Calculated properties

[HSE06] orthorhombic Cd4SeS3 (Amm2) (remark: doubtful: it includes the strain energy of another functional's geometry): ΔH_mix relative to CdS (P42/mnm) and CdSe (P42/mnm) = 4.930 meV/atom